| crystal | case | theory | remark | mixing enthalpy ΔH_mix with respect to BiBr₃ and BiCl₃ in the same 2D structure [meV/atom] |
|---|---|---|---|---|
| Bi₂BrCl₅ | free-standing 2D crystal | optB88-vdW | doubtful: it includes the strain energy of another functional's geometry | 1.223 |